{"formula": "C12H16OSi", "sg": "P2_1", "xc": "r²SCAN+rVV10 shifted to the HSE06 gap", "refractive index at 589 nm normal to the bc plane": 1.68, "n (E ∥ b, λ = 589 nm)": 1.69, "refractive index along the c axis at 589 nm": 1.84}